Calculated properties

With r2SCAN, we obtain for EuRuCdH$_6$ (F$\bar{4}$3m) a volume of 10 Å³/atom.